{"formula": "Cs₄Fe₃F₁₀", "sg": "Cmce", "xc": "r2SCAN+U", "number of electrons in occupied 5p states per Cs atom": 6.0, "band center ε_5p − E_VBM of occupied Cs states [eV]": -8.08, "number of electrons in occupied 3d states per Fe atom": 6.2, "band center ε_3d − E_VBM of occupied Fe states [eV]": -3.33, "number of electrons in occupied 2p states per F atom": 5.8, "band center ε_2p − E_VBM of occupied F states [eV]": -4.71}
{"formula": "HfAu8Zn2", "sg": "C2/m", "xc": "r²SCAN", "formation energy per atom [eV atom⁻¹]": -0.27}
{"formula": "Sr₂Rh₅Zn₅", "sg": "Pmmm", "xc": "r²SCAN", "number of electrons in occupied 4d states per Rh atom": 8.7, "centroid of the occupied Rh 4d PDOS (E_F = 0) [eV]": -1.93, "number of electrons in occupied 3d states per Zn atom": 10, "centroid of the occupied Zn 3d PDOS (E_F = 0) [eV]": -7.20}
{"formula": "CuMg30FeO32", "sg": "P4/mmm", "xc": "r2SCAN+U", "net magnetic moment μ [μ_B/atom]": 0.08}
{"formula": "Na2CaMg(PO4)2", "sg": "P21/c", "xc": "r²SCAN", "effective mass of electrons at an angle of 15° to the normal of the ab plane [m₀]": 0.48, "m_e* along b [m₀]": 0.49, "electron effective mass m_e* at 15° from a [m₀]": 0.51}
{"formula": "Cm₅Ru₂O₁₂", "sg": "C2/m", "xc": "HSE06", "theoretical electronic band gap [eV]": 1.71}
{"formula": "Sr3Cu2Cd2P4", "sg": "P-3m1", "xc": "r²SCAN", "number of electrons in occupied 3d states per Cu atom": 9.8, "band center ε_3d − E_VBM of occupied Cu states [eV]": -3.11, "number of electrons in occupied 4d states per Cd atom": 10, "band center ε_4d − E_VBM of occupied Cd states [eV]": -9.51, "number of electrons in occupied 3p states per P atom": 4.7, "band center ε_3p − E_VBM of occupied P states [eV]": -2.99}
{"formula": "Sc₃Mg₂Cu₃", "sg": "Immm", "xc": "r²SCAN", "worst-axis resistivity scaling figure of merit ρ_0 × λ [×10⁻¹⁶ Ω m²]": 14.1}
{"formula": "BaMnPuO₆", "sg": "P3̄1c", "xc": "r²SCAN", "manganese site moment [μ_B]": 2.44, "plutonium site moment [μ_B]": 2.08}
{"formula": "Cs₅Au₂Po", "sg": "I4/mcm", "xc": "r²SCAN", "number of electrons in occupied 5p states per Cs atom": 6.0, "centroid of the occupied Cs 5p PDOS (E_F = 0) [eV]": -11.02, "number of electrons in occupied 5d states per Au atom": 9.9, "centroid of the occupied Au 5d PDOS (E_F = 0) [eV]": -4.41, "number of electrons in occupied 6p states per Po atom": 5.3, "centroid of the occupied Po 6p PDOS (E_F = 0) [eV]": -2.51}
{"formula": "ordered Mg₀.₅Hg₀.₅Te", "sg": "Pmn2₁", "xc": "r2SCAN+rVV10 shifted to the HSE06 gap", "static refractive index n(0)": 2.76, "optical permittivity ε_opt": 7.63, "589 nm refractive index": 3.30, "zero-frequency electronic birefringence Δn(0)": 0.069, "birefringence at 589 nm": 0.403, "direct absorption onset at α = 1 μm⁻¹ [eV]": 1.46}
{"formula": "BaCdSn₂F₈", "sg": "P2/m", "xc": "r2SCAN+rVV10", "electron effective mass along c [m₀]": 0.42, "m_e* along b [m₀]": 1.3, "effective electron mass in the a direction [m₀]": 2.4}
{"formula": "Sr₂FeCrAsO₃", "sg": "P4/nmm", "xc": "r²SCAN", "11 component of the elastic stiffness tensor in Voigt notation [GPa]": 205, "12 component of the elastic stiffness tensor in Voigt notation [GPa]": 69.6, "13 component of the elastic stiffness tensor in Voigt notation [GPa]": 55.0, "33 component of the elastic stiffness tensor in Voigt notation [GPa]": 127, "44 component of the elastic stiffness tensor in Voigt notation [GPa]": 62.0, "66 component of the elastic stiffness tensor in Voigt notation [GPa]": 81.2}
{"formula": "TiTa₅Mo₆", "sg": "Immm", "xc": "r²SCAN", "reflectance (λ = 450 nm) [%]": 50, "reflectance (λ = 550 nm) [%]": 50, "reflectance (λ = 633 nm) [%]": 52, "reflectance (λ = 650 nm) [%]": 54}
{"formula": "NpPuO₄", "sg": "R3̄m", "xc": "r2SCAN+U", "mean Bader basin volume V_Bader of Np [Å^3]": 15.6, "mean Bader basin volume V_Bader of Pu [Å^3]": 15.3, "mean Bader basin volume V_Bader of O [Å^3]": 12.2}
{"formula": "YPt₆Cu₆", "sg": "Immm", "xc": "r²SCAN", "unscreened intraband plasma energy [eV]": 4.02, "unscreened plasma energy (minimum over polarisation directions) [eV]": 3.53, "Q_LSP (−ε′/ε″) at 633 nm": 0.29, "opaque-surface solar absorptance α_sol [%]": 35, "daylight transmission at 10 nm thickness [%]": 21, "energy width ΔE of the hyperbolic window [eV]": 0.00}